Calculated properties

Q: What does r2SCAN+rVV10 shifted to the HSE06 gap give for C17H20F2N4O3S (No. 1)?
A: The principal index of refraction at λ = 589 nm with vibration direction 50° from c is 1.62, the n (λ = 589 nm, E at 18° to a) is 1.73 and the n (λ = 589 nm, E at 42° to b) is 1.81.

Q: What does r2SCAN+rVV10 shifted to the HSE06 gap give for NpHIBr (No. 160)?
A: The n⊥c (λ = 589 nm) is 2.25 and the nc(589 nm) is 2.19.

Task: estimate the r2SCAN+rVV10 shifted to the HSE06 gap result for LiPbPuBr6 (P-31c).
Answer: n⊥c (λ = 589 nm) 1.94 and nc(589 nm) 1.92

Q: What does r2SCAN shifted to the HSE06 gap give for K2Re3Se6 (C2/c)?
A: The refractive index at 589 nm normal to the bc plane is 3.19, the index of refraction along b at a wavelength of 589 nm is 3.27 and the nc(589 nm) is 3.32.

Task: estimate the r2SCAN shifted to the HSE06 gap result for Rb3AmV2O8 (No. 164).
Answer: n⊥c (λ = 589 nm) 1.87 and nc(589 nm) 1.86

Q: What does r2SCAN+U+rVV10 shifted to the HSE06 gap give for Rb2CaMnBr6 (No. 148)?
A: The n⊥c (λ = 589 nm) is 1.81 and the nc(589 nm) is 1.80.

Task: estimate the r2SCAN+rVV10 shifted to the HSE06 gap result for Na4GeSe4·14H2O (No. 5).
Answer: principal index of refraction at λ = 589 nm with vibration direction 30° from c 1.80, n (λ = 589 nm, E at 13° to a) 1.82 and index of refraction along b at a wavelength of 589 nm 1.82

Task: estimate the r2SCAN shifted to the HSE06 gap result for RbErBeF6 (No. 11).
Answer: n (λ = 589 nm, E at 53° to a) 1.46, principal index of refraction at λ = 589 nm with vibration direction 29° from c 1.46 and index of refraction along b at a wavelength of 589 nm 1.47

Task: estimate the r2SCAN+rVV10 shifted to the HSE06 gap result for K3MgIn3Br8 (No. 166).
Answer: n⊥c (λ = 589 nm) 1.93 and nc(589 nm) 1.99

Task: estimate the r2SCAN+U shifted to the HSE06 gap result for RbMnCl3·2H2O (No. 2).
Answer: n (λ = 589 nm, E at 34° to b) 1.62, n (λ = 589 nm, E at 56° to b) 1.64 and principal index of refraction at λ = 589 nm with vibration direction 35° from c 1.69

Q: What does r2SCAN+U shifted to the HSE06 gap give for NaSr3MoO6 (No. 15)?
A: The principal index of refraction at λ = 589 nm with vibration direction 45° from c is 1.71, the index of refraction along b at a wavelength of 589 nm is 1.90 and the n (λ = 589 nm, E at 44° to a) is 2.03.

Task: estimate the r2SCAN+rVV10 shifted to the HSE06 gap result for Cs4La3YS8 (No. 166).
Answer: n⊥c (λ = 589 nm) 2.28 and nc(589 nm) 2.19